Within transition-state theory with Eckart tunneling on r2SCAN-D4//ωB97X-D3(BJ), the gas-phase reaction Nb((CH3)3CN)(N(CH3)2)3 + N2H4 → Nb((CH3)3CNH)(N(CH3)2)3(NH2NH) (remark: not checked against measurements; may be far slower at low pressure) is found to have a log10 rate constant (cm3 molecule-1 s-1, 100 °C, high-P limit) of -22.0, a log10 rate constant (cm3 molecule-1 s-1, 200 °C, high-P limit) of -20.6, a log10 rate constant (cm3 molecule-1 s-1, 300 °C, high-P limit) of -19.6 and a log10 rate constant (cm3 molecule-1 s-1, 400 °C, high-P limit) of -18.8.
the gas-phase proton-transfer reaction MoOCl4 + CH3SH → MoO(CH3S)Cl3 + HCl was studied in transition-state theory with Eckart tunneling on PW6B95-D3(BJ)//ωB97X-D3(BJ) (remark: the same calculation in ωB97M-V missed its lab check on rates), where its log10 rate constant (cm3 molecule-1 s-1, 100 °C, high-P limit) equals -16.1, its log10 rate constant (cm3 molecule-1 s-1, 200 °C, high-P limit) equals -15.7, its log10 rate constant (cm3 molecule-1 s-1, 300 °C, high-P limit) equals -15.5 and its log10 rate constant (cm3 molecule-1 s-1, 400 °C, high-P limit) equals -15.3.
Within transition-state theory with Eckart tunneling on PW6B95-D3(BJ)//ωB97X-D3(BJ), the vapor-phase conversion of Pt(CH3)2(CO)2 into Pt(C2H5)(CH3)2I(CO)2 via CH3CH2I oxidative addition (remark: the same calculation in ωB97M-V missed its lab check on rates; may be far slower at low pressure; backside and radical paths weren't searched) is found to have a log10 rate constant (cm3 molecule-1 s-1, 100 °C, high-P limit) of -42.2, a log10 rate constant (cm3 molecule-1 s-1, 200 °C, high-P limit) of -36.5, a log10 rate constant (cm3 molecule-1 s-1, 300 °C, high-P limit) of -32.7 and a log10 rate constant (cm3 molecule-1 s-1, 400 °C, high-P limit) of -30.1.
Within transition-state theory with Eckart tunneling on PW6B95-D3(BJ)//ωB97X-D3(BJ), the gas-phase oxidative addition TaHCp2 + Si2H6 → TaH(SiH3)2Cp2 (remark: the same calculation in ωB97M-V missed its lab check on rates; spin-contaminated; needs a change of spin, so may be far slower; may be far slower at low pressure; strong spin-orbit coupling is left out) is found to have a singlet-channel log₁₀[k_∞(100 °C)/(cm³ molecule⁻¹ s⁻¹)] of -17.1, a singlet-channel log₁₀[k_∞(200 °C)/(cm³ molecule⁻¹ s⁻¹)] of -16.7, a singlet-channel log₁₀[k_∞(300 °C)/(cm³ molecule⁻¹ s⁻¹)] of -16.4 and a singlet-channel log₁₀[k_∞(400 °C)/(cm³ molecule⁻¹ s⁻¹)] of -16.1.
the gas-phase reaction Hf(MeCp)2(CH3)2 + SiH(NH2)3 → HfH(MeCp)(CH3)2 + Si(NH2)3(cyclo[C(CH3)CHCHCHCH]) (second reactant: a molecular model of a hydride on nitride; surface modeled: silicon nitride) was studied in transition-state theory with Eckart tunneling on ωB97M-V//ωB97X-D3(BJ) (remark: not checked against measurements; another of the model's groups binds in the highest saddle, which may lie too low), where its log10 rate constant (cm3 molecule-1 s-1, 100 °C, high-P limit) equals -40.4, its log10 rate constant (cm3 molecule-1 s-1, 200 °C, high-P limit) equals -35.5, its log10 rate constant (cm3 molecule-1 s-1, 300 °C, high-P limit) equals -32.3 and its log10 rate constant (cm3 molecule-1 s-1, 400 °C, high-P limit) equals -30.0.
Within transition-state theory with Eckart tunneling on CCSD(T)//ωB97X-D3(BJ), the exchange reaction SiH2I2(g) + Al(CH3)2Cl(g) → SiHClI2(g) + AlH(CH3)2(g) (remark: not checked against measurements; its basis overbinds saddles with such heavy atoms, so the barrier is probably too low) is found to have a log10 rate constant (cm3 molecule-1 s-1, 100 °C, high-P limit) of -26.9, a log10 rate constant (cm3 molecule-1 s-1, 200 °C, high-P limit) of -24.4, a log10 rate constant (cm3 molecule-1 s-1, 300 °C, high-P limit) of -22.8 and a log10 rate constant (cm3 molecule-1 s-1, 400 °C, high-P limit) of -21.6.
the gas-phase proton-transfer reaction WCl4I + HI → WCl3I2 + HCl was studied in transition-state theory with Eckart tunneling on PW6B95-D3(BJ)//ωB97X-D3(BJ) (remark: the same calculation in ωB97M-V missed its lab check on rates; strong spin-orbit coupling is left out), where its log10 rate constant (cm3 molecule-1 s-1, 100 °C, high-P limit) equals -15.8, its log10 rate constant (cm3 molecule-1 s-1, 200 °C, high-P limit) equals -15.3, its log10 rate constant (cm3 molecule-1 s-1, 300 °C, high-P limit) equals -15.0 and its log10 rate constant (cm3 molecule-1 s-1, 400 °C, high-P limit) equals -14.7.
Within transition-state theory with Eckart tunneling on ωB97M-V//ωB97X-D3(BJ), the gas-phase abstraction reaction between Co(acac)2 and OH producing Co(CH3C(O)CHC(CH2)O)(acac) plus H2O (acac: acetylacetonate) (remark: not checked against measurements) is found to have a log10 rate constant (cm3 molecule-1 s-1, 100 °C, high-P limit) of -12.9, a log10 rate constant (cm3 molecule-1 s-1, 200 °C, high-P limit) of -12.8, a log10 rate constant (cm3 molecule-1 s-1, 300 °C, high-P limit) of -12.8 and a log10 rate constant (cm3 molecule-1 s-1, 400 °C, high-P limit) of -12.7.
Within transition-state theory with Eckart tunneling on ωB97M-V//ωB97X-D3(BJ), the gas-phase abstraction Sc(Me-amd)3 + H → Sc(CH3NC(CH3)NCH2)(Me-amd)2 + H2 (Me-amd: N,N'-dimethylacetamidinate) (remark: not checked against measurements) is found to have a log10 rate constant (cm3 molecule-1 s-1, 100 °C, high-P limit) of -12.0, a log10 rate constant (cm3 molecule-1 s-1, 200 °C, high-P limit) of -11.6, a log10 rate constant (cm3 molecule-1 s-1, 300 °C, high-P limit) of -11.4 and a log10 rate constant (cm3 molecule-1 s-1, 400 °C, high-P limit) of -11.2.
the gas-phase abstraction MoH2(EtCp)2 + NH2 → MoH(EtCp)2 + NH3 was studied in transition-state theory with Eckart tunneling on PBE0-D3(BJ)//ωB97X-D3(BJ) (remark: not checked against measurements; overstated, as the saddle lies below the reactants), where its log10 rate constant (cm3 molecule-1 s-1, 100 °C, high-P limit) equals -11.5, its log10 rate constant (cm3 molecule-1 s-1, 200 °C, high-P limit) equals -11.8, its log10 rate constant (cm3 molecule-1 s-1, 300 °C, high-P limit) equals -12.0 and its log10 rate constant (cm3 molecule-1 s-1, 400 °C, high-P limit) equals -12.1.
Within transition-state theory with Eckart tunneling on r2SCAN-D4//ωB97X-D3(BJ), the exchange reaction B(CH3)3(g) + GeH4(g) → BH(CH3)2(g) + GeH3CH3(g) (remark: not checked against measurements) is found to have a log10 rate constant (cm3 molecule-1 s-1, 100 °C, high-P limit) of -33.6, a log10 rate constant (cm3 molecule-1 s-1, 200 °C, high-P limit) of -29.4, a log10 rate constant (cm3 molecule-1 s-1, 300 °C, high-P limit) of -26.7 and a log10 rate constant (cm3 molecule-1 s-1, 400 °C, high-P limit) of -24.7.
BBr3 + SiF2 → BBr2SiBrF2 (insertion, gas phase) was studied in transition-state theory with Eckart tunneling on r2SCAN-D4//ωB97X-D3(BJ) (remark: the same calculation in ωB97M-V missed its lab check on rates; may be far slower at low pressure), where its log10 rate constant (cm3 molecule-1 s-1, 100 °C, high-P limit) equals -13.8, its log10 rate constant (cm3 molecule-1 s-1, 200 °C, high-P limit) equals -13.9, its log10 rate constant (cm3 molecule-1 s-1, 300 °C, high-P limit) equals -13.9 and its log10 rate constant (cm3 molecule-1 s-1, 400 °C, high-P limit) equals -13.9.
Within transition-state theory with Eckart tunneling on PBE0-D3(BJ)//ωB97X-D3(BJ), the exchange reaction SiCl3CH3(g) + Al(CH3)3(g) → SiCl2(CH3)2(g) + Al(CH3)2Cl(g) (remark: not checked against measurements) is found to have a log10 rate constant (cm3 molecule-1 s-1, 100 °C, high-P limit) of -25.8, a log10 rate constant (cm3 molecule-1 s-1, 200 °C, high-P limit) of -23.7, a log10 rate constant (cm3 molecule-1 s-1, 300 °C, high-P limit) of -22.2 and a log10 rate constant (cm3 molecule-1 s-1, 400 °C, high-P limit) of -21.1.
SiH3N(CH3)2 + GeH2 → CH3N(CH3)SiH2GeH3 (insertion, gas phase) was studied in transition-state theory with Eckart tunneling on CCSD(T)//ωB97X-D3(BJ) (remark: the same calculation in ωB97M-V missed its lab check on rates; part of the path wasn't followed, so the barrier may be higher; overstated, as the saddle lies below the reactants; may be far slower at low pressure; its basis overbinds saddles with such heavy atoms, so the barrier is probably too low), where its log10 rate constant (cm3 molecule-1 s-1, 100 °C, high-P limit) equals -9.4, its log10 rate constant (cm3 molecule-1 s-1, 200 °C, high-P limit) equals -9.5, its log10 rate constant (cm3 molecule-1 s-1, 300 °C, high-P limit) equals -10.0 and its log10 rate constant (cm3 molecule-1 s-1, 400 °C, high-P limit) equals -10.5.
Within transition-state theory with Eckart tunneling on ωB97M-V//ωB97X-D3(BJ), the gas-phase protolysis Pt(CH3)3Cp + HI → Pt(CH3)2CpI + CH4 (remark: this method missed its lab check on rates) is found to have a log10 rate constant (cm3 molecule-1 s-1, 100 °C, high-P limit) of -27.9, a log10 rate constant (cm3 molecule-1 s-1, 200 °C, high-P limit) of -25.0, a log10 rate constant (cm3 molecule-1 s-1, 300 °C, high-P limit) of -23.1 and a log10 rate constant (cm3 molecule-1 s-1, 400 °C, high-P limit) of -21.7.
Within transition-state theory with Eckart tunneling on PBE0-D3(BJ)//ωB97X-D3(BJ), the gas-phase proton-transfer reaction TaBr5 + CH3SH → Ta(CH3S)Br4 + HBr (remark: the same calculation in ωB97M-V missed its lab check on rates) is found to have a log10 rate constant (cm3 molecule-1 s-1, 100 °C, high-P limit) of -16.0, a log10 rate constant (cm3 molecule-1 s-1, 200 °C, high-P limit) of -15.7, a log10 rate constant (cm3 molecule-1 s-1, 300 °C, high-P limit) of -15.4 and a log10 rate constant (cm3 molecule-1 s-1, 400 °C, high-P limit) of -15.2.
the gas-phase reaction of Pt(CH3)2(cod) with SiH2Cl2 giving Pt(SiHCl2)(CH3)(cod) and CH4 (cod: 1,5-cyclooctadiene) was studied in transition-state theory with Eckart tunneling on PBE0-D3(BJ)//ωB97X-D3(BJ) (remark: not checked against measurements), where its log10 rate constant (cm3 molecule-1 s-1, 100 °C, high-P limit) equals -21.7, its log10 rate constant (cm3 molecule-1 s-1, 200 °C, high-P limit) equals -20.5, its log10 rate constant (cm3 molecule-1 s-1, 300 °C, high-P limit) equals -19.7 and its log10 rate constant (cm3 molecule-1 s-1, 400 °C, high-P limit) equals -19.1.
Within transition-state theory with Eckart tunneling on CCSD(T)//ωB97X-D3(BJ), the gas-phase ligand exchange WH3F3 + SiH4 → WH4F2 + SiH3F (remark: not checked against measurements; its basis overbinds saddles with such heavy atoms, so the barrier is probably too low) is found to have a log10 rate constant (cm3 molecule-1 s-1, 100 °C, high-P limit) of -19.2, a log10 rate constant (cm3 molecule-1 s-1, 200 °C, high-P limit) of -18.0, a log10 rate constant (cm3 molecule-1 s-1, 300 °C, high-P limit) of -17.2 and a log10 rate constant (cm3 molecule-1 s-1, 400 °C, high-P limit) of -16.6.
the reaction of Ni(tmeda)Cl2 with NH2 in the gas phase to form Ni(CH3N(CH2)CH2CH2N(CH3)CH3)Cl2 + NH3 (tmeda: tetramethylethylenediamine) was studied in transition-state theory with Eckart tunneling on r2SCAN-D4//ωB97X-D3(BJ) (ωB97X-V for some structures) (remark: not checked against measurements; spin-contaminated), where its log10 rate constant (cm3 molecule-1 s-1, 100 °C, high-P limit) equals -14.1, its log10 rate constant (cm3 molecule-1 s-1, 200 °C, high-P limit) equals -14.2, its log10 rate constant (cm3 molecule-1 s-1, 300 °C, high-P limit) equals -14.2 and its log10 rate constant (cm3 molecule-1 s-1, 400 °C, high-P limit) equals -14.2.
the homogeneous gas-phase silylation step PtCl2(CO)2 + Si2Cl6 → Pt(SiCl3)Cl(CO)2 + SiCl4 was studied in transition-state theory with Eckart tunneling on PBE0-D3(BJ)//ωB97X-D3(BJ) (remark: not checked against measurements), where its log10 rate constant (cm3 molecule-1 s-1, 100 °C, high-P limit) equals -42.0, its log10 rate constant (cm3 molecule-1 s-1, 200 °C, high-P limit) equals -36.5, its log10 rate constant (cm3 molecule-1 s-1, 300 °C, high-P limit) equals -32.9 and its log10 rate constant (cm3 molecule-1 s-1, 400 °C, high-P limit) equals -30.3.
the gas-phase protolysis Ti(CH3)(NH2)Cp2 + NH3 → Ti(NH2)2Cp2 + CH4 was studied in transition-state theory with Eckart tunneling on PBE0-D3(BJ)//ωB97X-D3(BJ) (remark: the same calculation in ωB97M-V missed its lab check on rates), where its log10 rate constant (cm3 molecule-1 s-1, 100 °C, high-P limit) equals -33.5, its log10 rate constant (cm3 molecule-1 s-1, 200 °C, high-P limit) equals -29.2, its log10 rate constant (cm3 molecule-1 s-1, 300 °C, high-P limit) equals -26.3 and its log10 rate constant (cm3 molecule-1 s-1, 400 °C, high-P limit) equals -24.3.
the gas-phase addition Nb((CH3)3CN)(N(CH3)2)3 + Si2H6 → Nb(SiH3NC(CH3)3)(N(CH3)2)3(SiH3) was studied in transition-state theory with Eckart tunneling on PW6B95-D3(BJ)//ωB97X-D3(BJ) (remark: not checked against measurements; may be far slower at low pressure), where its log10 rate constant (cm3 molecule-1 s-1, 100 °C, high-P limit) equals -26.6, its log10 rate constant (cm3 molecule-1 s-1, 200 °C, high-P limit) equals -24.4, its log10 rate constant (cm3 molecule-1 s-1, 300 °C, high-P limit) equals -22.9 and its log10 rate constant (cm3 molecule-1 s-1, 400 °C, high-P limit) equals -21.8.
Within transition-state theory with Eckart tunneling on PBE0-D3(BJ)//ωB97X-D3(BJ), the gas-phase insertion NbF5 + GeH2 → Nb(GeH2F)F4 (remark: the same calculation in ωB97M-V missed its lab check on rates; in ωB97M-V at 300 °C it's limited by collisions, so only an upper bound; overstated, as the saddle lies below the reactants; may be far slower at low pressure) is found to have a log10 rate constant (cm3 molecule-1 s-1, 100 °C, high-P limit) of -9.5, a log10 rate constant (cm3 molecule-1 s-1, 200 °C, high-P limit) of -9.5, a log10 rate constant (cm3 molecule-1 s-1, 300 °C, high-P limit) of -9.4 and a log10 rate constant (cm3 molecule-1 s-1, 400 °C, high-P limit) of -9.4.
Within transition-state theory with Eckart tunneling on PW6B95-D3(BJ)//ωB97X-D3(BJ), the gas-phase addition WO2Cl2 + SiCl(CH3)3 → WO(Si(CH3)3(O))Cl3 (remark: not checked against measurements; may be far slower at low pressure) is found to have a log10 rate constant (cm3 molecule-1 s-1, 100 °C, high-P limit) of -23.7, a log10 rate constant (cm3 molecule-1 s-1, 200 °C, high-P limit) of -22.0, a log10 rate constant (cm3 molecule-1 s-1, 300 °C, high-P limit) of -20.8 and a log10 rate constant (cm3 molecule-1 s-1, 400 °C, high-P limit) of -20.0.